Within GGA-PBEsol, NbMn2 (P63/mmc, No. 194) is found to have a calculated electronic band gap of 0.0 eV.